## aluminium, thin film exposing the (0001) face, thickness ≈ 12 Å
WC results
remark: doubtful
density of states within about 0.2 eV of the Fermi level: 0.438 states/eV per atom

## HfZr in P-6m2, (11-20) surface, 6.3 Å film
r2SCAN results
remark: doubtful
density of states within about 0.2 eV of the Fermi level: 0.855 states/eV per atom

## EuGe2-type calcium disilicide(11-20), 3.9 Å thick layer
PBEsol results
density of states within about 0.2 eV of the Fermi level: 0.414 states/eV per atom

## TiTaGe2(010) in Amm2, no. 38, 4.5 Å thick layer
PBE results
density of states within about 0.2 eV of the Fermi level: 1.054 states/eV per atom

## 1T-PtSe2 in P-3m1
PBEsol results
density of states within about 0.2 eV of the Fermi level: 0.256 states/eV per atom
mean Fermi velocity: 4.837 10⁵ m/s

## TlIn(10-10) in R-3m, no. 166, 5.0 Å thick layer
PBE results
remark: doubtful
density of states within about 0.2 eV of the Fermi level: 0.620 states/eV per atom

## Nb3CN2(010) in Immm, no. 71, 6.6 Å thick layer
optB88-vdW results
density of states within about 0.2 eV of the Fermi level: 0.603 states/eV per atom

## GeIn2Te4 in R-3m, no. 166, 2D sheet, 1-layer
LDA results
density of states within about 0.2 eV of the Fermi level: 0.263 states/eV per atom

## niobium gallium carbide(10-10) in P63/mmc, no. 194, 13.4 Å thick layer
LDA results
density of states within about 0.2 eV of the Fermi level: 0.532 states/eV per atom

## 1T-TaS2 in P-3m1, sheet, 2 layers
LDA results
density of states within about 0.2 eV of the Fermi level: 0.498 states/eV per atom

## Li7Sn2(110) in Cmmm, no. 65, 11.9 Å thick layer
PBEsol results
remark: doubtful
density of states within about 0.2 eV of the Fermi level: 0.354 states/eV per atom

## CoZn(11-20) in P-6m2, no. 187, 5.1 Å thick layer
PBEsol results
density of states within about 0.2 eV of the Fermi level: 0.930 states/eV per atom
spin polarisation near the Fermi level: -60.29 %
largest spin moment on one atom: 1.593 μB

## Co2NiSi6(100) in I4/mmm, no. 139, 7.6 Å thick layer
PBE results
density of states within about 0.2 eV of the Fermi level: 0.538 states/eV per atom

## Nb2Se3(010) in P21/m, no. 11, 6.9 Å thick layer
PBE results
density of states within about 0.2 eV of the Fermi level: 0.459 states/eV per atom

## MnP-type PtGe in Pnma
PBE results
density of states within about 0.2 eV of the Fermi level: 0.249 states/eV per atom

## RuAsN(100) in Pmn21, no. 31, 4.2 Å thick layer
PBEsol results
remark: doubtful
density of states within about 0.2 eV of the Fermi level: 0.269 states/eV per atom

## Mn in Fm-3m
r2SCAN results
remark: doubtful
density of states within about 0.2 eV of the Fermi level: 1.324 states/eV per atom
mean Fermi velocity: 4.231 10⁵ m/s

## FeCoB2(100) in Pmn21, no. 31, 4.5 Å thick layer
PBE results
density of states within about 0.2 eV of the Fermi level: 0.633 states/eV per atom
spin polarisation near the Fermi level: -31.33 %
largest spin moment on one atom: 1.863 μB

## MgBi, (11-20) film, about 9 Å thick, with Pb for the outermost Mg
PBEsol results
density of states within about 0.2 eV of the Fermi level: 0.471 states/eV per atom

## tungsten silicide, thin film exposing the (110) face, thickness ≈ 9 Å
PBEsol results
density of states within about 0.2 eV of the Fermi level: 0.483 states/eV per atom

## Ca2GaSb(010) in Amm2, no. 38, 4.6 Å thick layer
PBEsol results
density of states within about 0.2 eV of the Fermi level: 0.963 states/eV per atom

## C54 titanium disilicide(001), 12.8 Å thick layer
PBEsol results
density of states within about 0.2 eV of the Fermi level: 0.562 states/eV per atom

## Ta2NbN3(10-10) in P-62c, no. 190, 13.5 Å thick layer
r2SCAN results
density of states within about 0.2 eV of the Fermi level: 0.313 states/eV per atom

## BaZrO2(11-20) in R3m, no. 160, 7.5 Å thick layer
PBEsol results
density of states within about 0.2 eV of the Fermi level: 0.660 states/eV per atom

## lanthanum tritelluride in Cmcm, no. 63, 2D sheet, 1-layer
LDA (VWN) results
remark: doubtful
density of states within about 0.2 eV of the Fermi level: 0.240 states/eV per atom

## dinickel boride(100) in I4/mcm, no. 140, 4.9 Å thick layer
r2SCAN results
density of states within about 0.2 eV of the Fermi level: 0.578 states/eV per atom

## CoPdSi2 in P21
r2SCAN results
density of states within about 0.2 eV of the Fermi level: 0.398 states/eV per atom

## platinum digermanide, thin film exposing the (100) face, thickness ≈ 12 Å
LDA results
density of states within about 0.2 eV of the Fermi level: 0.509 states/eV per atom

## NaCl-type yttrium monobismuthide(110), 11.0 Å thick layer
r2SCAN results
density of states within about 0.2 eV of the Fermi level: 0.284 states/eV per atom

## SrNi2As2, thin film exposing the (101) face, around 8 Å in thickness, indices relative to the ordered structure's axes
PBEsol results
density of states within about 0.2 eV of the Fermi level: 0.591 states/eV per atom

## CsCl-type LiPd in Pm-3m
revPBE results
density of states within about 0.2 eV of the Fermi level: 0.316 states/eV per atom
mean Fermi velocity: 7.891 10⁵ m/s

## Ni3Al4 in C2/m, no. 12
PBEsol results
density of states within about 0.2 eV of the Fermi level: 0.506 states/eV per atom